First-principles data

At the r2SCAN meta-GGA level, Cr_i in ordered ZnSe0.25S0.75 (P-43m) (atomically ordered alloy) shows a shortest Cr–Se bond length, q = +2 of 2.63 Å and a shortest Cr–S bond length, q = 0 of 2.33 Å.